[hybrid DFT (HSE06)] F12InNa3Zn4 (space group #204): theoretical VBM–CBM gap = 4.9 eV